Computed values

Q: What does HSE06 + SOC give for orthorhombic Sr3AlSb3 in Cmce, orthorhombic?
A: The intrinsic σ/τ along the a axis at 600 K is 0.00086 ×10¹⁸ per Ω m s, the intrinsic σ/τ along the a axis at 900 K is 0.023 ×10¹⁸ per Ω m s, the undoped electrical conductivity over relaxation time along the b axis at 600 K is 0.0011 ×10¹⁸ per Ω m s, the undoped electrical conductivity over relaxation time along the b axis at 900 K is 0.031 ×10¹⁸ per Ω m s, the relaxation-time-normalized electrical conductivity of the undoped crystal parallel to the c axis at 600 K is 0.0013 ×10¹⁸ per Ω m s and the relaxation-time-normalized electrical conductivity of the undoped crystal parallel to the c axis at 900 K is 0.034 ×10¹⁸ per Ω m s.

Q: What does HSE06 + SOC give for Ag2Bi2O2SeS in P4mm?
A: The intrinsic electrical conductivity divided by the relaxation time at 600 K is 0.00070 ×10¹⁸ per Ω m s and the intrinsic electrical conductivity divided by the relaxation time at 900 K is 0.027 ×10¹⁸ per Ω m s.

Q: What does r²SCAN + SOC give for trigonal Mo2TeSe2S in P3m1, trigonal (remark: The undoped crystal's own electrons and holes change the coefficient by 10 μV/K or more up to 10²⁰ per cm³ at 300 K, up to 10²⁰ at 600 K and up to 10²¹ at 900 K, and the second set's often at heavier doping and lower temperature too. Those values hang on the overlap, and on giving electrons and holes the same relaxation time. r2SCAN can close a real gap. HSE06 gives these bands no gap)?
A: The intrinsic electrical conductivity divided by the relaxation time at 300 K is 5.3 ×10¹⁸ per Ω m s, the intrinsic electrical conductivity divided by the relaxation time at 600 K is 7.4 ×10¹⁸ per Ω m s and the intrinsic electrical conductivity divided by the relaxation time at 900 K is 9.4 ×10¹⁸ per Ω m s.

Task: estimate the r²SCAN + SOC result for monoclinic HgZnSe2 in Cm, monoclinic (remark: The undoped crystal's own electrons and holes change the coefficient by 10 μV/K or more up to 10¹⁸ per cm³ at 600 K and up to 10¹⁹ at 900 K, and the second set's often at heavier doping and lower temperature too. Those values, of which some even have their sign reversed, hang on the gap, and on giving electrons and holes the same relaxation time. r2SCAN usually makes a gap too narrow. HSE06 gives these bands a gap of 0.84 eV).
Answer: relaxation-time-normalized conductivity at 300 K (undoped, third-highest principal value) 0.0013 ×10¹⁸ per Ω m s, relaxation-time-normalized conductivity at 600 K (undoped, third-highest principal value) 0.10 ×10¹⁸ per Ω m s and relaxation-time-normalized conductivity at 900 K (undoped, third-highest principal value) 0.52 ×10¹⁸ per Ω m s

Q: What does HSE06 + SOC give for AlB2-type zirconium boride?
A: The intrinsic σ/τ along the a axis at 300 K is 490 ×10¹⁸ per Ω m s, the intrinsic σ/τ along the a axis at 600 K is 480 ×10¹⁸ per Ω m s, the intrinsic σ/τ along the a axis at 900 K is 480 ×10¹⁸ per Ω m s, the relaxation-time-normalized electrical conductivity of the undoped crystal parallel to the c axis at 300 K is 450 ×10¹⁸ per Ω m s, the relaxation-time-normalized electrical conductivity of the undoped crystal parallel to the c axis at 600 K is 450 ×10¹⁸ per Ω m s and the relaxation-time-normalized electrical conductivity of the undoped crystal parallel to the c axis at 900 K is 450 ×10¹⁸ per Ω m s.

Q: What does HSE06 + SOC give for monoclinic Bi4GeS7 in Cm, monoclinic?
A: The intrinsic electrical conductivity divided by the relaxation time at 300 K is 4.8e-05 ×10¹⁸ per Ω m s, the intrinsic electrical conductivity divided by the relaxation time at 600 K is 0.030 ×10¹⁸ per Ω m s and the intrinsic electrical conductivity divided by the relaxation time at 900 K is 0.31 ×10¹⁸ per Ω m s.

Task: estimate the r²SCAN + SOC result for chalcopyrite CGSe in I-42d, tetragonal (remark: The undoped crystal's own electrons and holes change the coefficient by 10 μV/K or more up to 10¹⁸ per cm³ at 600 K and up to 10¹⁹ at 900 K, and the second set's often at heavier doping and lower temperature too. Those values, of which some even have their sign reversed, hang on the gap, and on giving electrons and holes the same relaxation time. r2SCAN usually makes a gap too narrow. HSE06 gives these bands a gap of 1.30 eV).
Answer: intrinsic σ/τ along the a axis at 300 K 2.8e-05 ×10¹⁸ per Ω m s, intrinsic σ/τ along the a axis at 600 K 0.018 ×10¹⁸ per Ω m s, intrinsic σ/τ along the a axis at 900 K 0.21 ×10¹⁸ per Ω m s, relaxation-time-normalized electrical conductivity of the undoped crystal parallel to the c axis at 300 K 3.3e-05 ×10¹⁸ per Ω m s, relaxation-time-normalized electrical conductivity of the undoped crystal parallel to the c axis at 600 K 0.020 ×10¹⁸ per Ω m s and relaxation-time-normalized electrical conductivity of the undoped crystal parallel to the c axis at 900 K 0.22 ×10¹⁸ per Ω m s

Q: What does r²SCAN + SOC give for orthorhombic zinc telluride in Cmcm, orthorhombic (remark: The undoped crystal's own electrons and holes change the coefficient by 10 μV/K or more up to 10²¹ per cm³ at 300 K, up to 10²¹ at 600 K and up to 10²¹ at 900 K, and the second set's often at heavier doping and lower temperature too. Those values hang on the overlap, and on giving electrons and holes the same relaxation time. r2SCAN can close a real gap)?
A: The relaxation-time-normalized electrical conductivity of the undoped crystal parallel to the c axis at 300 K is 350 ×10¹⁸ per Ω m s, the relaxation-time-normalized electrical conductivity of the undoped crystal parallel to the c axis at 600 K is 350 ×10¹⁸ per Ω m s and the relaxation-time-normalized electrical conductivity of the undoped crystal parallel to the c axis at 900 K is 350 ×10¹⁸ per Ω m s.